DFT results

- α-cristobalite SiO<sub>2</sub>(101) with single silanols (one OH per surface Si) at 4.9 per nm², reaction O-Co(acac)2* + H2O → O-Co(OH)(acac)* + Hacac (co-reactant's ligand exchange; following O-H* + Co(acac)3 → O-Co(acac)2* + Hacac; the grafted Co is bonded to one O and one OH of the surface), 1.63 nm² cell: rev-vdW-DF2//r2SCAN+rVV10 (remark: r2SCAN+rVV10 missed its lab check on barriers; a lower path may exist; a spin crossing wasn't calculated; a structure isn't fully relaxed; its electronic state is in doubt) effective energy barrier including the desorption step (largest climb from any state to any later state) 2.58 eV
- Ge(100)-2×1 covered by SH and H (one each per dimer), same-side SH arrangement along the dimer row, reaction S-H* + Ti(NMe2)4 → S-Ti(NMe2)3* + HNMe2 (first ligand exchange), 1.28 nm² cell: RPBE//r2SCAN+rVV10 (remark: r2SCAN+rVV10 missed its lab check on barriers; no saddle was found; the barrier from the intact adsorbed state is unknown) effective energy barrier including the desorption step (largest climb from any state to any later state) 0.41 eV
- (110) ZnF<sub>2</sub>, ligand transfer F* + BBr3 → Br* + BFBr2, which hands Br to a top Zn atom (originally bonded to 5 F), 1.65 nm² cell: rev-vdW-DF2//r2SCAN+rVV10 (remark: r2SCAN+rVV10 missed its lab check on barriers; a higher saddle may lie on the way; a lower path may exist; a more strongly bound state lies off this path; the product has a lower form) overall activation barrier including product desorption (maximum energy increase from any state to a subsequent one) 0.67 eV
- OH-terminated anatase TiO<sub>2</sub>(001) with 4.7 terminal OH groups per nm², reaction O-H* + Sn(NMe2)4 → O-Sn(NMe2)3* + HNMe2 (first ligand exchange), 1.28 nm² cell: r2SCAN+rVV10 (remark: this method missed its lab check on barriers; a barrierless path may exist; a higher saddle may lie on the way; other bonds change too; the saddle covers only a later part of the step) effective energy barrier including the desorption step (largest climb from any state to any later state) 0.52 eV